Formula	System	Theory	Remark	Binding energy to a neighbouring Ti vacancy (positive if they attract) [eV]	Activation energy of the vacancy hop relative to Ti's own (barrier difference less binding) [eV]
silicon in place of an titanium atom in amorphous Ti47N33O20	averaged over sites	RPBE on r²SCAN geometries	not checked against measurements; a learned potential made the glass; only 1 site gave a value; sites were chosen for an easy hop of the host's atom	0.51	-0.88
platinum in place of an titanium atom in amorphous TiB2	averaged over sites	PBEsol on r²SCAN geometries	not checked against measurements; a learned potential made the glass; some hops differ from the host atom's; sites were chosen for an easy hop of the host's atom	0.13	-0.87